Computed values

| compound | case | functional | remark | result |
|---|---|---|---|---|
| reaction Hhfac* → hfac* + H* on Ru(0001) | Hhfac: hexafluoroacetylacetone (enol), hfac: hexafluoroacetylacetonate | optB88-vdW//rev-vdW-DF2 | the same calculation in rev-vdW-DF2 missed its lab check | intrinsic activation energy of the surface step, from the adsorbed reactant 0.78 eV; ETS relative to the gas-phase reactant -1.51 eV |
| scission of surface-bound CC(O)CO into surface-bound CCO and CO on Mo(111) | - | r2SCAN+rVV10//rev-vdW-DF2 | the same calculation in rev-vdW-DF2 missed its lab check | intrinsic activation energy of the surface step, from the adsorbed reactant 0.63 eV |
| scission of surface-bound COOH into surface-bound CO and OH on Rh(211) | - | RPBE//rev-vdW-DF2 | - | intrinsic activation energy of the surface step, from the adsorbed reactant 0.47 eV |
| decomposition of surface-bound CH₃C(C)CH₃ to surface-bound CH₃C(C)CH₂ and hydrogen adatom on Ir(111) | - | r2SCAN+rVV10//rev-vdW-DF2 | the same calculation in rev-vdW-DF2 missed its lab check | intrinsic activation energy of the surface step, from the adsorbed reactant 0.71 eV |